Q: What does PBEsol ΔSCF on r²SCAN+rVV10 geometries give for a surface Ir atom (bonded to 9 Ir, and to Ru of the adsorbate; 0.1 Å above the adsorbate-free surface's top heavy atom; one of 3 alike) beside the adsorbed product of the step RuCp2 → Ru(C5H5)* + C5H5* on clean (111) surface of iridium (θ = 0.98 nm⁻²) (remark: its lab check passed, but had no case like this; the product may have lower forms)?
A: The Ir 4f7/2 XPS peak position on a Fermi-referenced binding-energy scale calibrated with one measured line is 60.53 eV and the ΔBE(Ir 4f7/2) vs. the substrate peak is -0.27 eV.